Computed values

Formula	Symmetry	Method	Calculated smallest direct gap [eV]
Al₂YN₃	Amm2	GGA-PBEsol	1.150